compound & symmetry & method & result \\
\hline
ScPd4Zn5 & P4/mmm & r²SCAN & principal EFG component V_zz at the Sc site -0.80 ×10²¹ V/m²; EFG asymmetry (Sc) 0.00; absolute value of the nuclear quadrupole coupling constant of scandium 4.28 MHz; highest Sc NQR frequency 0.917 MHz \\
AgZnBr3 & C2/m & HSE & calculated electronic band gap 3.11 eV \\
KTlAl2Br8 & R-3 & r²SCAN+rVV10 & Bader volume averaged over K sites 22.9 Å³; Bader volume averaged over Tl sites 34.9 Å³; Bader volume averaged over Al sites 5.3 Å³; Bader volume averaged over Br sites 41.1 Å³ \\
dhcp praseodymium & - & r²SCAN & Bader volume averaged over Pr sites 36.7 Å³ \\
LiTa3Rh4Sb4 & I-42m & r²SCAN shifted to the HSE06 gap & ordinary refractive index at 589 nm 4.82; refractive index along the c axis at 589 nm 4.78 \\
LaNiRhSb2 & P4/nmm & r²SCAN & relative change in magnetic moment per unit volumetric strain, (dM/M)/(dV/V) 2.43; B 110 GPa \\
RbBi(SO4)2 & R-3 & HSE & calculated direct gap E_g^dir 6.08 eV; calculated band gap with SOC 4.62 eV; calculated lowest direct bandgap including spin-orbit interaction 4.68 eV \\
BiTiRuO6 & P312 & r²SCAN & rigidity modulus 66.8 GPa; Young's modulus of elasticity 174 GPa; Poisson's ratio (μ) 0.30; ρ 6.63 g cm⁻³; B 143 GPa; universal anisotropy index A^U 0.61 \\
Li3PaS4 & P2/c & r²SCAN & electron band mass 18.00 mₑ \\
ordered BaAgAs0.5P0.5 & P-6m2 & r²SCAN+rVV10 shifted to the HSE06 gap & ordinary refractive index at 589 nm 4.52; refractive index along the c axis at 589 nm 3.54 \\
TlBiF4 & P21/m & HSE & calculated direct gap E_g^dir 4.98 eV; calculated band gap with SOC 4.27 eV; calculated lowest direct bandgap including spin-orbit interaction 4.76 eV \\
KLiUSe3 & Cmcm & r²SCAN+rVV10 & formation energy from the elements -1.56 eV atom⁻¹ \\
Tl3HoSb2Se6 & C2/m & r²SCAN+rVV10 & Bader volume averaged over Tl sites 30.2 Å³; Bader volume averaged over Ho sites 16.3 Å³; Bader volume averaged over Sb sites 22.2 Å³; Bader volume averaged over Se sites 31.3 Å³ \\
Cs2Se3 & Cmc21 & r²SCAN+rVV10 & d_NN(Se–Se) 2.38 Å; distance between the nearest cesium and selenium atoms 3.55 Å \\
Rb2KVCl6 & C2/m & r²SCAN+U+rVV10 & number of electrons in occupied 4p states per Rb atom 6.0; centre of gravity of the occupied Rb 4p states with respect to the top of the valence band -9.46 eV; number of electrons in occupied 3p states per K atom 6.0; centre of gravity of the occupied K 3p states with respect to the top of the valence band -12.05 eV; number of electrons in occupied 3d states per V atom 3.4; centre of gravity of the occupied V 3d states with respect to the top of the valence band -1.83 eV \\
CsLiPbS2 & C2/m & r²SCAN+rVV10 & conduction-band density-of-states effective mass 0.72 mₑ; conduction band effective density of states N_c at 300 K 1.5e+19 per cm³; energy difference between the first and second conduction bands 0.38 eV; hole effective mass 2.5 mₑ; hole density-of-states effective mass 5.8 mₑ; N_v at 300 K 3.5e+20 per cm³ \\
Tb2Co3Ge5 & Ibam & r²SCAN & B_0 124 GPa \\
MgNbPd4 & C2/m & r²SCAN & absolute value of the nuclear quadrupole coupling constant of niobium 12.9 MHz; highest Nb NQR frequency 1.99 MHz \\
K3Cu3P2 & R-3m & r²SCAN & VB1–VB2 splitting 0.00 eV \\
K2SrPuF8 & I-4m2 & r²SCAN & site-resolved magnetic moment (Pu) 3.61 Bohr magnetons \\
LiBa2B5O10 & P21/m & r²SCAN & B_0 77 GPa \\
Cu3Mn3O8 & P4332 & r²SCAN+U & total magnetic moment per atom 0.57 μ_B/atom \\
Ca2ScAlS5 & Cmc21 & r²SCAN shifted to the HSE06 gap & RI (long-wavelength limit) 2.32; ε_∞ 5.38; optical constant n at 589 nm 2.43; long-wavelength birefringence 0.020; birefringence value (Δn) at λ = 589 nm 0.028; Abbe number (ν_d) 15 \\
Fe3Ni3Ir2 & Immm & r²SCAN & calculated electronic band gap 0.00 eV \\